Calculated properties

LAK on r2SCAN geometries gives an O atom (neighbours Ga at 1.87 Å (which has 5 O), In at 2.09 Å (5 O), In at 2.12 Å (5 O); 2.28 Å from the defect) at an O vacancy (charge +2; the missing O was bonded to 2 In and 2 Ga; nearest metals Ga at 2.0 Å, Ga at 2.1 Å, In at 2.4 Å, In at 2.5 Å and Ga at 3.2 Å) in amorphous oxide of In and Ga in the atomic ratio 1:1 (remark: such values missed their lab check; a learned potential made the glass; the sign means little, as η is near 1) a C_Q(¹⁷O) of 3.56 MHz and a quadrupolar asymmetry of 0.94.
HSE06 on r2SCAN geometries predicts that an O atom (bonded to 2 In and 2 Ga; to 1 In and 2 Ga without the defect; 2.38 Å from the defect) at interstitial H (charge -1; as H on metal; nearest metals Ga at 1.6 Å, In at 2.1 Å, Ga at 2.8 Å, Ga at 2.8 Å and Ga at 2.8 Å) in amorphous oxide of In and Ga in the atomic ratio 1:2 (remark: such values missed their lab check; a learned potential made the glass; usually not the lowest form at this charge) has a C_Q(¹⁷O) of 4.44 MHz.
DFT (r2SCAN) gives an O atom (bonded to 2 In and 2 Zn at 1.96 to 2.22 Å) in amorphous oxide of In and Zn in the atomic ratio 1:1 (defect-free quenched configuration #6) (remark: such values missed their lab check; a learned potential made the glass; the sign means little, as η is near 1) a C_Q(¹⁷O) of 2.00 MHz and a quadrupolar asymmetry of 0.91.
HSE06 on r2SCAN geometries gives an O atom (bonded to 2 Ga and 2 Zn; 3.77 Å from the defect) at interstitial H (charge +1; as a hydroxyl; nearest metals Ga at 2.3 Å, Ga at 2.6 Å, Ga at 2.7 Å, Ga at 3.1 Å and Ga at 3.3 Å) in amorphous oxide of Ga and Zn in the atomic ratio 2:1 (remark: such values missed their lab check; a learned potential made the glass; includes a lasting rearrangement of the glass) a C_Q(¹⁷O) of 3.67 MHz.